O vacancy in a-InGaZnO4 (quench rate 270 K/ps), sample #4 (168 atoms), Fermi level at the CBM, relative to ½O2 by HISS (remark: a learned potential made the glass; not checked against measurements) → formation energy of the energetically most favourable site, charge +2 2.60 eV, formation energy of the energetically most favourable site, charge 0 2.91 eV